First-principles data

[r2SCAN meta-GGA] Mo at the Σ5 (310)[001] symmetric tilt grain boundary in bcc W, substituting for W 2.1 Å from the boundary plane, one solute atom per 0.79 nm² (remark: this method missed its lab check): segregation energy ΔE_seg from a bulk W substitutional site (negative if bound) = -0.04 eV